orthorhombic Ti3InO [Cmcm], neutral v(Ti) (14-fold site), supercell size: 30 atoms by HSE06 → N(E) within ~0.4 eV of E_F 0.478 states/eV per atom
rhombohedral Ti3Cu3S8 [R-3m] by N12 → N(E) within ~0.4 eV of E_F 0.397 states/eV per atom
trigonal Zr2Pd3NiAl2 [P3m1] by r2SCAN → unit cell dimension a 4.231 Å, c-axis length 8.492 Å, calculated density 7.749 g/cm^3, average nearest-neighbor distance ⟨d_NN⟩ 2.596 Å, smallest interatomic separation 2.512 Å
orthorhombic Sc6ZnAl5 [Cmmm], (010) facet, 7.1 Å thin film by LDA → N(E) within ~0.2 eV of E_F 1.013 states/eV per atom
rhombohedral Cr2HfZrN4 [R3m] by r2SCAN → N(E) within ~0.4 eV of E_F 0.235 states/eV per atom, near-E_F spin polarization -31.27 %, maximum local spin moment 2.654 μ_B
monoclinic Ga2V2O7 [C2/m] by MGGAC → average electron effective mass 0.95 m0
InAl3P4 [Cm], (010) surface, 3.9 Å film by r2SCAN+D4 → surface formation energy 0.81 J m-2
trigonal Ag3In4Sn [P3m1], neutral Sn(Ag) (site 1 of 3), 32-atom cell, μ_i = μ_i(pure element) by PET-OMat-S (machine-learned potential) → defect formation enthalpy ΔH_f -0.10 eV
monoclinic ScGaIn6Al2N10 [C2] by HSE06 → mean nearest-neighbour (NN) distance of scandium for a coordination number of 4 2.090 Å, mean nearest-neighbour (NN) distance of gallium for a coordination number of 4 1.976 Å
TiSnPt2Se8 [Cm], sheet, 3 layers by HSE06+D3 (remark: doubtful: the reference from which the result counts may be unsound) → CBM depth below vacuum 4.74 eV
MoO3-II [P2_1/m], Sn(Mo), on 1 of 8 sublattice sites by HSE06 (remark: doubtful: it includes the strain energy of another functional's geometry) → substitution energy 5.92 eV
orthorhombic BaCa2Au2 [Cmc2_1], Rb(Ba), on 1 of 6 sublattice sites by PBEsol → substitution energy 0.89 eV
orthorhombic CaSeO4 [Cmce], vanadium substitutional on Se, on 1 of 4 sublattice sites by r2SCAN → calculated maximum gap around the Fermi energy 3.784 eV, calculated E_gap (HOMO-LUMO) 0.386 eV
orthorhombic Rb2PdPtO4 [Amm2], (010) facet, 12.1 Å thin film by v2-sregTM → N(E) within ~0.2 eV of E_F 0.745 states/eV per atom
monoclinic Cs2BaI4 [C2/m], (010) facet, 10.2 Å thin film by PBEsol → VBM depth below vacuum 5.54 eV
tetragonal Sc2Ti2Ge2N [I4/mmm], (100) facet, 8.0 Å thin film by HSE06 → vacuum work function 3.51 eV
orthorhombic Ba2Zn4Ga3Ge [C222], neutral v(Ga) (5-fold site), supercell size: 30 atoms by HSE03 → N(E) within ~0.4 eV of E_F 0.399 states/eV per atom
CsMo3S3 [P63/m], (0001) surface, 4.4 Å film by r2SCAN → CBM depth below vacuum 3.85 eV
tetragonal Hf2RuZn [P4/mmm], (110) facet, 13.6 Å thin film by HSE06 → N(E) within ~0.2 eV of E_F 0.396 states/eV per atom
Ti2ZrMoC4 [R3m], (11-20) surface, 4.7 Å film by HSE06 → N(E) within ~0.2 eV of E_F 0.340 states/eV per atom
tetragonal MgPt2Ni [I4/mmm] by PBEsol (remark: without LO-TO splitting) → highest phonon wavenumber at q = 0 (without LO–TO splitting) 335 cm⁻¹
ZrS [P4/nmm], (100) surface, 16.1 Å film by r2SCAN+SOC → vacuum work function 3.29 eV
tetragonal V4FeGe3 [I4/mcm], (100) facet, 9.4 Å thin film by r2SCAN+rVV10 (remark: doubtful) → surface formation energy 2.60 J m-2
monoclinic In5P3Sb2 [C2], neutral v(In) (site 3 of 3), 40-atom cell, μ_i = μ_i(pure element) by mBEEF (remark: doubtful: it includes the strain energy of another functional's geometry) → defect formation enthalpy ΔH_f 3.85 eV